DFT results

At the DFT (PBEsol) level, the band of the bend of OH bonded to Si (mixed with the antisymmetric Si-O stretch of OH bonded to Si; 6 modes per cell) at the reacting site before the step O-H* + HfCl4 → O-HfCl3* + HCl on α-quartz SiO₂(0001) with a geminal silanol density of 9.7 nm⁻² (1.4 nm² per periodic cell) (remark: not checked against measurements) shows an infrared intensity per cell for polarization perpendicular to the surface of 36 km/mol.